Calculated properties

Pt-Hg compound PtHg2 [Fm-3m]
functional: PET-OMat-S (machine-learned potential)
compression modulus: 83 GPa

PtCu3 [Pm-3m]
functional: MACE-MPA-0 (machine-learned potential)
compression modulus: 154 GPa

ReO3-type WO3
functional: LDA
compression modulus: 261 GPa
experiment: WO3 (P21/c): bulk modulus = 27 GPa

Li2CdSiSe4 [I-4]
functional: r²SCAN
compression modulus: 36 GPa